| compound | case | method | remark | result |
|---|---|---|---|---|
| amorphous SiO2 surface model (OH coverage = 4.1 nm⁻²) | band of the Si-O stretch of OH bonded to Si (mixed with the bend of OH bonded to Si; motion of the slab's own bonds; the higher in wavenumber of 2 such; one mode per cell) at the reacting site after the step O-H* + HfCl4 → O-HfCl3* + HCl, in-plane cell area of 1.5 nm² | rev-vdW-DF2 | not checked against measurements; one small patch, and a learned potential made the glass; the product may have lower forms | per-cell infrared absorption intensity for light polarized normal to the surface 50 km/mol |
| clean Si(100)-p(2×2) with buckled dimers | band of the symmetric Si-C stretch of CH3 bonded to Si (one mode per cell) at the reacting site after the step SiMe3Cl → SiMe3* + Cl*, in-plane cell area of 1.2 nm² | DFT-PBEsol | not checked against measurements; the product may have lower forms; rough, from few k-points | infrared intensity per cell, sum of the two in-plane polarizations 16 km/mol |